First-principles data

1. chalcopyrite ZnGeSb2 (I-42d): r2SCAN+rVV10 rigidity modulus 32.2 GPa, Young's modulus 80.9 GPa, ν 0.26, D_calc 5.65 g/cm3, bulk modulus under hydrostatic loading 55.4 GPa, universal anisotropy 0.50
2. rhombohedral Rb₃Y₃HfSe₈ (R3̄m): r2SCAN+rVV10 CBM effective mass 0.63 mₑ
3. orthorhombic Mg₁₄HfSb (Amm2): r²SCAN formation energy per atom -0.01 eV atom⁻¹
4. orthorhombic CaGe₂S₄ (Pnma): r²SCAN rigidity modulus 19.6 GPa, Young's modulus 51.4 GPa, ν 0.31, D_calc 3.06 g/cm3, bulk modulus under hydrostatic loading 45.1 GPa, universal anisotropy 0.33
5. orthorhombic CuPd₂Se₂ (Ibam): HSE06 calculated E_gap 0.00 eV
6. Co2Pd (I4/mmm): r²SCAN absolute value of the nuclear quadrupole coupling constant of palladium 47.2 MHz, highest nuclear quadrupole resonance frequency of palladium 14.1 MHz
7. orthorhombic BaRh₃GeB (Cmcm): r²SCAN R(450 nm) 47 %, R(550 nm) 49 %, R(633 nm) 50 %, R(650 nm) 51 %
8. Ni5Ge2 (P63cm): r²SCAN (remark: metallic, and in good metals electrons carry most of the heat) B/G ratio 4.01, longitudinal acoustic velocity 5.38 km/s, shear sound velocity 2.33 km/s, Debye-averaged speed of sound 2.63 km/s, Debye temperature T_D 347 K, minimum lattice thermal conductivity 1.1 W m-1 K-1
9. Sc3ZrSn2C2 (P3m1): r²SCAN interband part of Im ε(ω) at a photon energy of 3 eV 11, interband part of Im ε(ω) at a photon energy of 5 eV 8.1
10. tetragonal Ru₂MnGa (P4/mmm): r²SCAN resistivity × MFP, worst axis 119 ×10⁻¹⁶ Ω m²
11. orthorhombic Sr₃Ag₂Au (Cmmm): r²SCAN volume 28.8 Å^3/atom
12. tetragonal Rb₂AcTa₂O₇ (I4/mmm): r²SCAN R(450 nm) 7 %, R(550 nm) 6 %, R(633 nm) 5 %, R(650 nm) 5 %